OFR2 run on Sc6Pd3LiAg2 (Immm) (remark: doubtful: it includes the strain energy of another functional's geometry) finished: energy of formation = -0.52 eV/atom
RPA@r2SCAN run on Rb4TeSe (P4/mmm) finished: energy of formation = -1.23 eV/atom